a-HfO2 surface covered with fluorine at 6.7 atoms/nm², reaction [C4H9S]* + Ru(tmm)(CO)3 → [C4H9S]Ru(tmm)(CO)2* + CO (Ru(tmm)(CO)3 = tricarbonyl(trimethylenemethane)ruthenium) at a full inhibitor layer of butanethiol (bound by BuSH + F* → C4H9S* + HF; 4.2 per nm²), less one molecule per cell,, surface cell area 1.19 nm² by HSE06-D3(BJ)//r²SCAN+rVV10 (remark: not checked against measurements; one patch of a glass that a learned potential made; the slab has a lower form) -> energy of the adsorbed products relative to the separated reactants 0.60 eV
NH2/OH/NH-terminated amorphous Si2N2O (1.7, 3.4 and 3.4 groups/nm², respectively), reaction O-H* + MoCl5 → O-MoCl4* + HCl, surface cell area 1.18 nm², p = 10 Pa by transition-state theory on optB88-vdW//r²SCAN+rVV10 (remark: r2SCAN+rVV10 missed its lab check on sticking probabilities; its edge-sharing tetrahedra may be unusually reactive; one patch of a glass that a learned potential made; the products lie above the transition state; the saddle may be that of another motion; the slab has a lower form) -> log10 of the backward rate constant (s⁻¹) at 250 °C 10.6, log10 of the reactive sticking coefficient at 250 °C 0.0
Cu (111), bare, reaction C8H18O3P* + H2O → OctPO3H2 + OH* at a full inhibitor layer of octylphosphonic acid (bound by OctPO3H2 → PC8H18O3* + ½ H2; 5.4 per nm²), surface cell area 1.48 nm² by RPBE//r²SCAN+rVV10 (remark: r2SCAN+rVV10 missed its lab check on layers' densities and losses; a higher saddle may lie on the way; an unconfirmed saddle; includes a rearrangement of the surface; other bonds change too) -> barrier height measured from the adsorbed state 0.40 eV
Ru (0001), bare, bis(ethylcyclopentadienyl)ruthenium adsorbed on a full inhibitor layer of 1-hexene (bound by BuCHCH2 → C6H11* + ½ H2; 4.4 per nm²), less one molecule per cell,, surface cell area 1.57 nm² by r²SCAN+rVV10 (remark: not checked against measurements) -> non-dissociative adsorption energy (negative if bound) -1.00 eV
clean TiN(100), reaction Ru(tmm)(CO)3 → Ru(tmm)(CO)2* + CO* (Ru(tmm)(CO)3 = tricarbonyl(trimethylenemethane)ruthenium) at a full inhibitor layer of 1-octanethiol (bound by OctSH → C8H17S* + ½ H2; 5.6 per nm²), surface cell area 1.78 nm² by rev-vdW-DF2//r²SCAN+rVV10 (remark: not checked against measurements; from a constrained structure, not a true saddle) -> ETS relative to the separated reactants 6.68 eV, barrier height measured from the adsorbed state 6.93 eV, inhibitor-induced shift in transition-state energy (inhibited minus uninhibited surface, each at its best site) 6.98 eV
a-Al2O3 with an OH site density of 7.2 sites/nm², (cyclopentadienyl)indium adsorbed on a full inhibitor layer of aniline (bound by aniline + OH* → C6H6N* + H2O; 4.5 per nm²), less one molecule per cell,, surface cell area 1.11 nm², p = 10 Pa by transition-state theory on ωB97M-V//r²SCAN+rVV10 (remark: not checked against measurements; one patch of a glass that a learned potential made; the slab has a lower form; with estimated vibrations) -> log10 of the equilibrium fractional coverage of the molecular (non-dissociated) precursor state at 250 °C, ignoring its reactions -8.2
bare Mo(110), (tert-butylimido)tris(dimethylamido)tantalum adsorbed on a full inhibitor layer of aniline (bound by aniline → C6H6N* + ½ H2; 2.6 per nm²), 1.54 nm² cell, gas at 10 Pa by transition-state theory on r²SCAN+rVV10 (remark: not checked against measurements; with estimated vibrations) -> log10 of the equilibrium fractional coverage of the molecular (non-dissociated) precursor state at 250 °C, ignoring its reactions -7.7
a-SiO2 with an OH site density of 4.1 sites/nm², MoCl5 adsorbed on a full inhibitor layer of phenol (bound by phenol + OH* → C6H5O* + H2O; 4.1 per nm²), surface cell area 1.45 nm² by transition-state theory on optB88-vdW//r²SCAN+rVV10 (remark: not checked against measurements; one patch of a glass that a learned potential made; the slab has a lower form; with estimated vibrations) -> Arrhenius E_des for intact molecular desorption at 400 °C 0.73 eV, log10 of the rate constant for non-dissociative desorption in s⁻¹ at 250 °C 9.5, log10 of the rate constant for non-dissociative desorption in s⁻¹ at 400 °C 11.1, log10 of the rate constant for non-dissociative desorption in s⁻¹ at 550 °C 12.0
W (110), bare, trichloro(cyclopentadienyl)hafnium adsorbed on a full inhibitor layer of (dimethylamino)trimethylsilane (bound by SiMe3(NMe2) → SiC5H14N* + ½ H2; 2.0 per nm²), surface cell area 1.48 nm² by r²SCAN+rVV10 (remark: not checked against measurements) -> non-dissociative adsorption energy (negative if bound) -0.54 eV
hydroxylated hexagonal La2O3(0001), with 10.0 OH per nm², Mo(CO)6 adsorbed, 1.20 nm² cell by r²SCAN+rVV10 (remark: a lower, reacted state exists; the slab has a lower form; the surface has many forms, and lower ones may exist) -> shortest O–H distance between the molecule and the surface (O in the molecule, H in the surface) 2.27 angstrom, net Bader charge of the adsorbed molecule -0.05 e
fully OH-covered 4H-SiC(0001) with one OH on each top Si site, reaction O-H* + Ru(PhEt)(Et-chd) → O-Ru(Et-chd)(PhEt·H)* (Ru(PhEt)(Et-chd) = (1-ethyl-1,4-cyclohexadiene)(ethylbenzene)ruthenium), surface cell area 0.98 nm², p = 10 Pa by transition-state theory on optB88-vdW//r²SCAN+rVV10 (remark: r2SCAN+rVV10 missed its lab check on sticking probabilities; a lower path may exist; crowded by its periodic images; on the hexagonally stacked one of this polytype's two terraces; the product can fall back, so it assumes a further step that takes 1 s; with estimated vibrations) -> log₁₀ of the net reaction rate per surface site (s⁻¹) at 150 °C, side reactions ignored -21.0, log₁₀ of the net reaction rate per surface site (s⁻¹) at 250 °C, side reactions ignored -19.9, log₁₀ of the net reaction rate per surface site (s⁻¹) at 350 °C, side reactions ignored -19.1, log₁₀ of the net reaction rate per surface site (s⁻¹) at 450 °C, side reactions ignored -18.6
clean distorted cubic-phase TaN(100), reaction Ta(NMe2)5 → Ta(NMe2)4* + NMe2* (Ta(NMe2)5 = pentakis(dimethylamido)tantalum) at a full inhibitor layer of acetic acid (bound by AcOH → C2H3O2* + ½ H2; 5.2 per nm²), less one molecule per cell,, surface cell area 1.54 nm² by optB88-vdW//r²SCAN+rVV10 (remark: not checked against measurements; a product has no bond to the surface, and might desorb; its electronic state is in doubt; the ideal slab's distortion is peculiar to this cell) -> energy of the adsorbed products relative to the separated reactants -0.95 eV
amorphous WO3 with 4.1 OH per nm² (a model of tungsten's native oxide), carrying the product of O-H* + Mo(cht)(CO)3 → O-Mo(CO)3(cht·H)*, reaction Mo(CO)3(cht·H)* + H2 → MoH(CO)3* + cht·H2, surface cell area 1.46 nm² by r²SCAN+rVV10 (remark: not checked against measurements; one patch of a glass that a learned potential made; the precursor's own reaction is doubtful) -> ΔE, separated reactants → separated products, annealed surface 0.32 eV
disordered RuO2 on Ru(0001) with an OH density of 3.8 nm⁻² (ruthenium native-oxide model), tricarbonyl(trimethylenemethane)ruthenium adsorbed on a full inhibitor layer of pyridine (bound by pyridine → pyridine*; 1.9 per nm²), less one molecule per cell,, surface cell area 1.57 nm² by transition-state theory on optB88-vdW//r²SCAN+rVV10 (remark: not checked against measurements; its electronic state is in doubt; one patch of a glass that a learned potential made; with estimated vibrations) -> Arrhenius E_des for intact molecular desorption at 250 °C 1.18 eV, log10 of the rate constant for non-dissociative desorption in s⁻¹ at 150 °C 4.1, log10 of the rate constant for non-dissociative desorption in s⁻¹ at 250 °C 6.8, log10 of the rate constant for non-dissociative desorption in s⁻¹ at 350 °C 8.6
Si(100)-(2×1), with one H on each dimer atom, carrying the product of Si-H* + Ru(dmpd)2 → Si-Ru(dmpd)* + Hdmpd (with further changes of bonds), reaction RuH(dmpd)* + H2 → RuH2* + Hdmpd, surface cell area 1.18 nm², p = 10 Pa by transition-state theory on rev-vdW-DF2//r²SCAN+rVV10 (remark: not checked against measurements; other bonds change too; the precursor's own reaction is doubtful) -> Arrhenius activation energy for desorption of the gaseous product at 250 °C 1.62 eV, log10 of the desorption rate constant of the gaseous product in s⁻¹ at 250 °C 4.2
OH-covered wurtzite CoO(0001) (5.7 bridging OH/nm²) as a model for the native oxide on Co, reaction [C6H5N]H* + MoO2Cl2 → [C6H5N]MoOCl2(OH)* at a full inhibitor layer of aniline (bound by aniline + OH* → C6H6N* + H2O; 3.6 per nm²), surface cell area 1.40 nm², p = 10 Pa by transition-state theory on r²SCAN+rVV10 (remark: not checked against measurements; an unconfirmed saddle; its electronic state is in doubt; with estimated vibrations) -> log10 A (s⁻¹), reaction from the adsorbed state, 400 °C 13.7, log10 of the rate constant from the adsorbed state in s⁻¹ at 400 °C -1.4
Si(100)-(2×1), with one NH2 and one H on each dimer, and every NH2 on the same side of the row versus amorphous SiO2 with 4.1 OH per nm², initial uptake of methoxo(methyl)bis(methylcyclopentadienyl)hafnium with no inhibitor, precursor pressure of 10 Pa by transition-state theory on optB88-vdW//r²SCAN+rVV10 (no better than guessing on published processes) (remark: r2SCAN+rVV10 missed its lab check on sticking probabilities; first steps on ideal surfaces, not a film's selectivity; one patch of a glass that a learned potential made; the reference surface relaxed to a lower form; the slab has a lower form; this approach missed its lab check on selectivity) -> log10 of the nitrided-Si/SiO2 uptake rate ratio at 150 °C -9.3, log10 of the nitrided-Si/SiO2 uptake rate ratio at 250 °C -9.1, log10 of the nitrided-Si/SiO2 uptake rate ratio at 350 °C -8.8
Cu2O(100) with 5.6 bridging OH per nm² (a model of copper's native oxide), carrying the product of O-H* + WF6 → O-WF5* + HF, H2 adsorbed, 1.43 nm² cell by transition-state theory on HSE06-D3(BJ)//r²SCAN+rVV10 (remark: not checked against measurements) -> Arrhenius E_des for intact molecular desorption at 250 °C 0.02 eV, log10 of the rate constant for non-dissociative desorption in s⁻¹ at 150 °C 12.7, log10 of the rate constant for non-dissociative desorption in s⁻¹ at 250 °C 12.7, log10 of the rate constant for non-dissociative desorption in s⁻¹ at 350 °C 12.8, log10 of the rate constant for non-dissociative desorption in s⁻¹ at 450 °C 12.8
amorphous TiO2 with 4.1 OH per nm², TiCl4 adsorbed on a full inhibitor layer of (dimethylamino)trimethylsilane (bound by SiMe3(NMe2) + H* → SiC3H9* + C2H7N; 3.4 per nm²), less one molecule per cell,, 1.46 nm² cell, gas at 10 Pa by transition-state theory on ωB97M-V//r²SCAN+rVV10 (remark: not checked against measurements; it binds more strongly between the inhibitors; one patch of a glass that a learned potential made; rates may be too high at low temperature; with estimated vibrations) -> log10 of the equilibrium fractional coverage of the molecular (non-dissociated) precursor state at 250 °C, ignoring its reactions -2.5
β-Si3N4(0001) with Si-H and NH surface densities of 6.0 and 6.0 nm⁻², reaction Si-H* + HfCp(NMe2)3 → Si-Hf(C5H5)(NMe2)2* + HNMe2 (HfCp(NMe2)3 = (cyclopentadienyl)tris(dimethylamido)hafnium), surface cell area 1.50 nm², p = 10 Pa by transition-state theory on r²SCAN+rVV10 (remark: this method missed its lab check on sticking probabilities; a lower path may exist; with estimated vibrations) -> log₁₀ of the net reaction rate per surface site (s⁻¹) at 150 °C, side reactions ignored -22.0, log₁₀ of the net reaction rate per surface site (s⁻¹) at 250 °C, side reactions ignored -18.8, log₁₀ of the net reaction rate per surface site (s⁻¹) at 350 °C, side reactions ignored -16.7, log₁₀ of the net reaction rate per surface site (s⁻¹) at 450 °C, side reactions ignored -15.1
amorphous Ta2O5 at an OH density of 4.7 nm⁻², with the O-Ru(C5H5)* product of RuCp2 + O-H* → O-Ru(C5H5)* + CpH, H2 adsorbed, surface cell area 1.27 nm², p = 10 Pa by transition-state theory on HSE06-D3(BJ)//r²SCAN+rVV10 (remark: not checked against measurements; a bond of the adsorbed molecule is much longer than in the gas; one patch of a glass that a learned potential made; the reference surface relaxed to a lower form; the slab has a lower form) -> log10 of the equilibrium fractional coverage of the molecular (non-dissociated) precursor state at 250 °C, ignoring its reactions -6.1
hydroxylated wurtzite ZnO(0001), with 5.6 bridging OH per nm², reaction O-H* + MoCl5 → O-MoCl4* + HCl, 1.08 nm² cell by r²SCAN+rVV10 (remark: not checked against measurements; the polar slab has an unscreened field) -> energy of the adsorbed products relative to the separated reactants -3.19 eV, ΔEr for non-interacting reactants going to non-interacting products -2.87 eV, desorption energy of the gaseous by-product 0.32 eV